Computed values

## trigonal Zr6CO2 in P-31m
HSE06 hybrid DFT results
incompressibility: 171 GPa

## AgCdGaTeSe2 in Cc
PET-OMat-S (machine-learned potential) results
incompressibility: 43 GPa

## tetragonal Pd4YSb2 in P42/mnm
SevenNet-0 (machine-learned potential) results
incompressibility: 120 GPa

## Co3PtNi2 in C2/m
PET-OMat-S (machine-learned potential) results
incompressibility: 180 GPa

## orthorhombic GaZnSr in Imm2
DFT (PBEsol) results
incompressibility: 46 GPa

## cubic PbCoNb in F-43m
HSE06 hybrid DFT results
incompressibility: 165 GPa

## MgCd5Hg2Se8 in Cm
PET-OMAD-S (machine-learned potential) results
incompressibility: 50 GPa

## tetragonal ordered Ba2Ga3Al4Si0.5Ge0.5 in I-42m
MACE-MPA-0 (machine-learned potential) results
incompressibility: 52 GPa

## cubic ordered Mn3Si0.25Ge0.75 in Pm-3m
DFT (PBEsol) results
remark: doubtful
incompressibility: 220 GPa

## orthorhombic Pd5Mo in Cmmm
PET-MAD-S 1.6 (machine-learned potential) results
incompressibility: 175 GPa

## rhombohedral NiFe4Mn2 in R-3m
MEAM (force field) results
incompressibility: 163 GPa

## Y4Au4Si3Ge in Cm
PET-OMAD-S (machine-learned potential) results
incompressibility: 96 GPa

## orthorhombic ordered K0.5Na0.5Ta0.5Nb0.5O3 in Pmmm
SevenNet-0 (machine-learned potential) results
incompressibility: 181 GPa

## orthorhombic RhMg2 in Cmcm
PET-OMAD-S (machine-learned potential) results
incompressibility: 86 GPa

## MgCdZnHgS4 in I-4
DFT (PBEsol) results
incompressibility: 64 GPa

## cubic Fe4TaHf in F-43m
HISS results
incompressibility: 159 GPa